Computed values

Calculations on terbium(III) hydride (Pmmn) with r2SCAN yield a heat of formation of -0.67 eV atom⁻¹. With r2SCAN+rVV10, we obtain for ordered SnTe₀.₂₅S₀.₇₅ (Pm3̄m) a B0 of 55 GPa.